Task: estimate the r²SCAN result for LiTaIrGa in F-43m, no. 216.
Answer: net moment 0.0 μB per atom

Q: What does HSE06+D3 give for CuGaBr4 in P-42c?
A: The volume is 28 Å³ per atom.

Q: What does r²SCAN+rVV10 give for CrBrCl in Cmc2_1, no. 36?
A: The largest atomic moment is 3.42 μB, the magnetisation is 0.00 T and the lead of parallel spins over the best other order is -21 meV per magnetic atom.

Task: estimate the r²SCAN linear response, Monte Carlo result for Rb2CoPtF6 in P4/mmm, no. 123.
Answer: Néel temperature by linear response 442 K

Q: What does GGA-PBE give for Ti3Nb5 in Im-3m, no. 229?
A: The net moment is 0.0 μB per atom.

Q: What does r²SCAN+U give for Ni9O8F2 in C2/m (remark: the magnetic order is undecided)?
A: The largest atomic moment is 1.68 μB, the magnetisation is 0.00 T and the lead of parallel spins over the best other order is -90 meV per magnetic atom.

Task: estimate the r²SCAN+U result for Sr5Mn3O12 in R-3, no. 148.
Answer: volume 14 Å³ per atom

Task: estimate the r²SCAN+rVV10 result for K5CoO2Se in P4/mmm, no. 123.
Answer: spin polarisation of a current along its best direction 0.0 %, largest altermagnetic splitting 0.00 eV and mean altermagnetic splitting 0.000 eV